Within rev-vdW-DF2, the SiHCl/Mo(321) adsorption system (remark: this method missed its lab check) is found to have a formation energy relative to SiH₄(g), HCl(g) and H₂(g) of -3.09 eV.
Within optB88-vdW//rev-vdW-DF2, atomic oxygen on the (10-15) surface of ruthenium precovered with 1.8 ethylcyclopentadienyl groups per square nanometer (A = 1.69 nm²) (remark: the same calculation in rev-vdW-DF2 missed its lab check on clean surfaces) is found to have a formation energy (reference species: H₂O(g), H₂(g)) of -1.00 eV.
Within hybrid DFT (HSE06), one H2O molecule incorporated in a-InGaZnO₄ (intact or as two OH groups) (at a site beside a void where it rests at charge 0 as two hydroxyls, with O bonded to Zn at 2.01 Å, Zn at 2.06 Å, In at 2.20 Å, and O bonded to Ga at 2.02 Å, In at 2.12 Å, Fermi level at the conduction band minimum, against water vapour) (remark: a learned potential made the glass; not checked against measurements, and a related check on crystals missed; without dispersion; one site in one model) is found to have a charged-state formation energy (q = 0) of -0.81 eV.
Within rev-vdW-DF2, SiN adsorbed on Al/Ir-terminated IrAl(110) (remark: this method missed its lab check) is found to have a formation energy relative to NH₃(g), SiH₄(g) and H₂(g) of -0.20 eV.
missing O atom near the interface of an Al₂O₃ film on Ge(001) (3.4 Å into the amorphous Al2O3 from interface 2, the lower (001) face of Ge against Al2O3, at a site bonded to 3 Al, Fermi level at the VBM of Ge, against O2 molecules) was studied in HISS (remark: one site in one model; a nearby site is lower; a lower state of another sort isn't counted; includes a wider rearrangement of the stack; not converged with the cell's size; a lower structure may be missing; not checked against measurements), where its ΔHf (q = +2) equals 4.36 eV.
an O vacancy near the o-Hf₀.₅Zr₀.₅O₂(100)/a-SiO₂ interface (3.3 Å into the amorphous SiO2 from interface 2, at a site bonded to 2 Si, Fermi level at the VBM of orthorhombic Hf0.5Zr0.5O2, against O2 molecules) was studied in hybrid DFT (HSE06) (remark: one site in one model; not checked against measurements), where its ΔHf (q = +2) equals 2.50 eV, its ΔHf (q = +1) equals 4.68 eV and its ΔHf (q = 0) equals 5.48 eV.
Within HSE06 (relaxed in HSE06), substitutional Cl at the O site in a-InGaZnO with In:Ga:Zn = 1:1:2 (O site, original bond lengths Zn–O 1.98 Å, In–O 2.11 Å, Zn–O 2.13 Å, In–O 2.21 Å, EF at the CBM, referenced to ½Cl₂ and ½O₂) (remark: a learned potential made the glass; not checked against measurements; one site in one model) is found to have a charged-state formation energy (q = +1) of 1.93 eV and a charged-state formation energy (q = -1) of 4.61 eV.
CoH(PF3)3 adsorbed on Co/Si-terminated CoSi(100) was studied in r2SCAN+rVV10//rev-vdW-DF2 (remark: the same calculation in rev-vdW-DF2 missed its lab check; the energy of spin polarization is rev-vdW-DF2's; the slab's lower magnetic state isn't used), where its ΔE_form (ref. Co(s), HF(g), PH₃(g), H₂(g)) equals -8.51 eV.
Within optB88-vdW//rev-vdW-DF2, Co(CO)₂ adsorbed on the (111) facet of CoSi₂ with Si as the terminating layer (remark: the same calculation in rev-vdW-DF2 missed its lab check) is found to have a ΔE_form (ref. Co(s), CH₄(g), H₂O(g), H₂(g)) of 2.06 eV.
the SiHCl₂/Rh(111) adsorption system was studied in RPBE//rev-vdW-DF2 (remark: the same calculation in rev-vdW-DF2 missed its lab check), where its formation energy relative to HCl(g), SiH₄(g) and H₂(g) equals -2.08 eV.
Within optB88-vdW//rev-vdW-DF2, Mo(OH)/MoSi₂(10-11) (hexagonal phase, Si termination) (remark: the same calculation in rev-vdW-DF2 missed its lab check) is found to have a formation energy referenced to solid Mo and gas-phase H₂O and H₂ of -0.52 eV.
F-doped amorphous In-Ga-O (one F_O, In:Ga = 1:2) (site: O, original coordination: 2 Ga (1.81, 1.86 Å) + 1 In (2.06 Å), Fermi level: CBM, reference states: ½F₂ and ½O₂) was studied in HSE06 (relaxed in HSE06) (remark: a learned potential made the glass; not checked against measurements; one site in one model), where its charged-state formation energy (q = +1) equals -0.14 eV.
Within optB88-vdW//rev-vdW-DF2, the CH₃NHC/Ir(111) adsorption system (remark: the same calculation in rev-vdW-DF2 missed its lab check) is found to have a formation energy relative to CH₄(g), NH₃(g) and H₂(g) of 1.20 eV.
Within r2SCAN+rVV10//rev-vdW-DF2, adsorbed CHCHCHCHCC on β-phase Mo₂N(001) with a mixed Mo–N termination (remark: the same calculation in rev-vdW-DF2 missed its lab check) is found to have a formation energy (reference species: CH₄(g), H₂(g)) of 6.22 eV.
Within optB88-vdW//rev-vdW-DF2, CH3CH2CH2C adsorbed on Si-terminated HfSi(210) (axes b < c < a) (remark: the same calculation in rev-vdW-DF2 missed its lab check) is found to have a formation energy (reference species: CH₄(g), H₂(g)) of 2.67 eV.
Within hybrid DFT (HSE06), F-doped amorphous In-Zn-O (one F_O, In:Zn = 1:2) (at an O site originally bonded to Zn at 1.93 Å, Zn at 2.07 Å, Zn at 2.07 Å, Zn at 2.15 Å, Zn at 2.16 Å, Fermi level at the conduction band minimum, against ½F2 and ½O2) (remark: a learned potential made the glass; not checked against measurements; one site in one model) is found to have a charged-state formation energy (q = +1) of -1.10 eV.
self-trapped holes (a peroxide at charge +2) in amorphous In-Ga-Zn oxide (In:Ga:Zn = 1:1:4) (on atoms within a few Å of an O site at the top of the valence band, originally bonded to Zn at 1.87 Å, Zn at 1.94 Å, Zn at 1.96 Å, Fermi level at the conduction band minimum, against the perfect film) was studied in DD-PBE0 (remark: a learned potential made the glass; not checked against measurements, and a related check on crystals missed; a single hole may be bound too weakly; one site in one model; a lower form of another sort isn't counted), where its charged-state formation energy (q = +1) equals 2.36 eV.
Within optB88-vdW//rev-vdW-DF2, cyclo-[CH₂CH₂CH₂CH₂CH₂CH] on Al-terminated Al₃Ti(110) (remark: the same calculation in rev-vdW-DF2 missed its lab check) is found to have a formation energy (reference species: CH₄(g), H₂(g)) of 4.02 eV.
Ni(NO)/NiSi(111) with mixed Ni/Si termination was studied in r2SCAN+rVV10//rev-vdW-DF2 (remark: the same calculation in rev-vdW-DF2 missed its lab check; some starts fell apart, so it may be short-lived), where its ΔE_form (ref. Ni(s), NH₃(g), H₂O(g), H₂(g)) equals 1.85 eV.
CCCC adsorbed on the (10-12) facet of NbSi₂ with Si as the terminating layer was studied in RPBE//rev-vdW-DF2 (remark: the same calculation in rev-vdW-DF2 missed its lab check), where its formation energy (reference species: CH₄(g), H₂(g)) equals 6.85 eV.
The V_Mo⁰ defect in orthorhombic MoN in Pnma was studied in RPBE on r2SCAN geometries (remark: not checked against measurements; the perfect host can distort, which makes this less sure), where its formation energy relative to bulk Mo equals 0.53 eV.
Within hybrid DFT (HSE06), O-site vacancy in 2:1 In:Ga amorphous oxide (cation atomic ratio) (site average, EF at the conduction-band edge, referenced to ½O₂) (remark: a learned potential made the glass; not checked against measurements) is found to have a charged-state formation energy (q = +2) of 2.50 eV.
self-trapped holes (a peroxide at charge +2) in amorphous In-Ga-Zn oxide (In:Ga:Zn = 3:2:1) (on atoms within a few Å of an O site at the top of the valence band, originally bonded to Ga at 1.96 Å, Zn at 1.97 Å, Zn at 2.04 Å, In at 2.32 Å, Fermi level at the conduction band minimum, against the perfect film) was studied in DD-PBE0 (remark: a learned potential made the glass; not checked against measurements, and a related check on crystals missed; one site in one model), where its charged-state formation energy (q = +2) equals 3.53 eV.
Within RPBE//rev-vdW-DF2, Si2 adsorbed on Al-terminated Al3Ta(110) (remark: the same calculation in rev-vdW-DF2 missed its lab check) is found to have a formation energy (reference species: SiH₄(g), H₂(g)) of 0.40 eV.
Within DD-PBE0, substitutional F at the O site in a-InGaZnO with In:Ga:Zn = 5:1:3 (O site, bond lengths before defect formation: 1.79 Å to Ga, 1.88 Å to Zn, 2.10 Å to In, εF at CBM, vs. ½F₂ and ½O₂) (remark: a learned potential made the glass; not checked against measurements; one site in one model) is found to have a charged-state formation energy (q = +1) of -0.99 eV.
interstitial O in non-crystalline In-Ga oxide of metal ratio In:Ga = 1:1 (at a site where it rests at charge 0 as a peroxide ion, with O bonded to Ga at 1.92 Å, In at 2.27 Å, and O bonded to Ga at 1.91 Å, Ga at 2.05 Å, Fermi level at the conduction band minimum, against ½O2) was studied in DD-PBE0 (remark: a learned potential made the glass; not checked against measurements, and a related check on crystals missed; a single hole may be bound too weakly; one site in one model), where its charged-state formation energy (q = -1) equals 0.26 eV.
Within r2SCAN+rVV10//rev-vdW-DF2, CH₂NH₂/CoAl(110) with mixed Al/Co termination (remark: the same calculation in rev-vdW-DF2 missed its lab check; the slab's lower magnetic state isn't used) is found to have a formation energy relative to CH₄(g), NH₃(g) and H₂(g) of 0.44 eV.
Within hybrid DFT (HSE06), one added water molecule (whole or as two hydroxyls) in amorphous Ga-Zn oxide (Ga:Zn = 2:1) (at a site beside a void where it rests at charge 0 as a whole molecule, with O bonded to Zn at 2.14 Å, Fermi level at the conduction band minimum, against water vapour) (remark: a learned potential made the glass; not checked against measurements, and a related check on crystals missed; without dispersion; one site in one model) is found to have a charged-state formation energy (q = 0) of -0.46 eV.
Within r2SCAN+rVV10//rev-vdW-DF2, CH₃C(CH₂)N adsorbed on the (111) facet of NiSi₂ with Si as the terminating layer (remark: the same calculation in rev-vdW-DF2 missed its lab check) is found to have a formation energy relative to CH₄(g), NH₃(g) and H₂(g) of 2.82 eV.
CNH adsorbed on Si-terminated TaSi2(10-12) was studied in r2SCAN+rVV10//rev-vdW-DF2 (remark: the same calculation in rev-vdW-DF2 missed its lab check), where its formation energy relative to CH₄(g), NH₃(g) and H₂(g) equals 1.48 eV.
cyclo[CH(SiCl2)CHCHCHCH] adsorbed on Si-terminated C49-TiSi2(021) (axes a < c < b) was studied in optB88-vdW//rev-vdW-DF2 (remark: the same calculation in rev-vdW-DF2 missed its lab check), where its ΔEf [HCl(g)/SiH₄(g)/CH₄(g)/H₂(g) reference] equals 2.88 eV.
Within r2SCAN+rVV10//rev-vdW-DF2, H adatom on Co(0001) (remark: the same calculation in rev-vdW-DF2 missed its lab check) is found to have a formation energy referenced to gas-phase H₂ of -0.64 eV.